Calculated properties

gaseous BCl(NH2)2, name: diaminochloroborane
functional: r2SCAN-D4//ωB97X-D3(BJ)
remark: not checked against measurements
adiabatic ionisation energy: 9.26 eV

gaseous NCO, name: the neutral radical of the isocyanato ligand
functional: PBE0-D3(BJ)//ωB97X-D3(BJ)
adiabatic ionisation energy: 11.72 eV

gaseous CBr2I, name: dibromoiodomethyl radical
functional: ωB97M-V//ωB97X-D3(BJ)
adiabatic ionisation energy: 7.68 eV

gaseous Mo(iPr)Cl4, name: tetrachloro(isopropyl)molybdenum
functional: ωB97M-V//ωB97X-D3(BJ)
remark: not checked against measurements
adiabatic ionization potential with rearrangement of the cation: 7.42 eV

gaseous Sc(NH2), name: amidoscandium
functional: r2SCAN-D4//ωB97X-D3(BJ)
remark: not checked against measurements
adiabatic ionisation energy: 5.87 eV
EA_v: 0.42 eV
adiabatic electron affinity EA_ad: 0.49 eV
vertical electron detachment energy of the anion: 0.60 eV

gaseous CF2CFCF2, name: pentafluoroallyl radical
functional: ωB97M-V//ωB97X-D3(BJ)
adiabatic ionisation energy: 7.74 eV
adiabatic electron affinity EA_ad: 1.43 eV

gaseous AlCl2(NSi2H6), name: dichloro(disilylamido)aluminium
functional: r2SCAN-D4//ωB97X-D3(BJ)
remark: not checked against measurements
adiabatic ionisation energy: 9.19 eV
adiabatic electron affinity EA_ad: 1.34 eV
vertical electron detachment energy of the anion: 2.62 eV

gaseous PCl2(NEt2), name: dichloro(diethylamino)phosphine
functional: PBE0-D3(BJ)//ωB97X-D3(BJ)
remark: not checked against measurements; the ion is at best metastable
adiabatic ionisation energy: 8.22 eV

gaseous SnCl(NMe3), name: chloro(trimethylamine)tin
functional: ωB97M-V//ωB97X-D3(BJ)
remark: not checked against measurements
adiabatic ionisation energy: 5.92 eV

gaseous NiCl(OH2), name: aquachloronickel
functional: ωB97M-V//ωB97X-D3(BJ)
remark: not checked against measurements
adiabatic ionisation energy: 8.03 eV

gaseous Ni(OMe)2, name: dimethoxonickel
functional: CCSD(T)//ωB97X-D3(BJ)
remark: not checked against measurements; a ground state's spin is unsure
adiabatic ionisation energy: 9.33 eV

gaseous (CH3)2NCH2CHCH2
functional: ωB97M-V//ωB97X-D3(BJ)
remark: not checked against measurements
adiabatic ionisation energy: 7.66 eV

gaseous ReO3F, name: fluorotrioxorhenium
functional: B2GP-PLYP-D3(BJ)//ωB97X-D3(BJ)
remark: not checked against measurements
adiabatic ionisation energy: 12.39 eV
EA_v: 0.74 eV
adiabatic electron affinity EA_ad: 1.59 eV
vertical electron detachment energy of the anion: 2.37 eV

gaseous Si(CF3)4, name: tetrakis(trifluoromethyl)silane
functional: r2SCAN-D4//ωB97X-D3(BJ)
remark: not checked against measurements; the ion is at best metastable
adiabatic ionisation energy: 11.20 eV

gaseous MnCl(CO)3, name: tricarbonylchloromanganese
functional: PBE0-D3(BJ)//ωB97X-D3(BJ)
remark: not checked against measurements
adiabatic ionisation energy: 7.18 eV
EA_v: 1.85 eV
adiabatic electron affinity EA_ad: 2.16 eV

gaseous AsHMe, name: hydrido(methyl)arsenic
functional: B2GP-PLYP-D3(BJ)//ωB97X-D3(BJ)
adiabatic ionisation energy: 8.48 eV